MnNiAs (space group Pmm2) by PBEsol -> volume 13 Å^3/atom
orthorhombic VTaCN (space group Pmm2), SL with (m, n) = (2, 2) by PET-OMat-S (machine-learned potential) -> G_VRH 186.5 GPa, Hill-averaged Young's modulus 465.9 GPa, Poisson's ratio (Hill) 0.249, speed of sound (longitudinal, polycrystalline) 7.269 km/s, speed of sound (shear waves, polycrystal) 4.204 km/s, Debye temperature from elastic constants 641.8 K
Ti₂Te₂P, freestanding sheet, parallel-stacked bilayer, Te on top of Te by LDA (VWN) -> near-Fermi-level density of states (DOS, window half-width ≈ 0.2 eV) 0.477 states/eV per atom
tetragonal ordered AgAl₀.₅In₀.₅Te₂ (space group I4̄), SL with (m, n) = (1, 1) by r2SCAN -> volume 32 Å^3/atom
orthorhombic WNbCN (space group Pmm2) by PBEsol -> calculated band gap 0.0 eV
orthorhombic Sn₂CuAu (space group Pmma) by PBE -> near-Fermi-level density of states (DOS, window half-width ≈ 0.4 eV) 0.372 states/eV per atom
monoclinic Zn₃Mg₃SSe₅ (space group Cm), SL with (m, n) = (1, 1) by r2SCAN -> direction-averaged hole mass mh (harmonic mean) 0.499 m₀
SiGeS4 (space group Pccm), 1 + 1 superlattice by PBE+D3(BJ) -> volume 25 Å^3/atom
4H-ZnSe (space group P6₃mc) by PBE0 -> calculated band gap 3.0 eV [experiment: ZnSe (sphalerite, F-43m): band gap 2.58 eV (at Γ)]
monoclinic ordered MnSTe₀.₅Se₀.₅ (space group Pm), SL with (m, n) = (1, 1) by rev-vdW-DF2 -> net magnetization 0.9 μB per atom
Co2AgPd (space group P-6m2), 4 + 4 superlattice by PBE -> net magnetization 1.0 μB per atom
monoclinic ordered Mg₀.₅Cd₀.₅Se₀.₅S₀.₅ (space group Pc), SL with (m, n) = (2, 2) by PBEsol -> density 4.066 g/cm3, mean NN distance 2.494 Å, a 7.194 Å, b-axis lattice constant 8.305 Å, unit-cell edge length c 7.194 Å, β angle of the conventional unit cell 109.7 deg
TaNb2N3 (space group Cm) by MACE-MPA-0 (machine-learned potential) -> heat of formation -1.1 eV atom⁻¹
VS₂, freestanding sheet, bilayer, one layer rotated by 180°, S at the hollow site by LDA (remark: doubtful) -> bilayer E_bind per unit area 0.382 J/m²
hexagonal IrAgCo₆ (space group P6̄m2), SL with (m, n) = (1, 1) by PBEsol -> near-Fermi-level density of states (DOS, window half-width ≈ 0.4 eV) 1.016 states/eV per atom, spin polarization near the Fermi level -49.79 %, maximum spin magnetic moment on a single atom 1.832 μ_B
PtSe₂, freestanding sheet by LDA -> E_vac − E_VBM 5.9 eV